DFT results

Crystal, Symmetry, System, Method, Remark, Lowest value of q among the stable charge states [e]
YAl3N4 (yttrium aluminum nitride), "Cm, no. 8", "Ru_Y center, alloy with ordered site occupancies", r²SCAN with HSE06 band edges, a charge may not be stable, -2
beta-SiC, -, Cu_Si center, HSE06, a charge may not be stable; this method missed its lab check, -2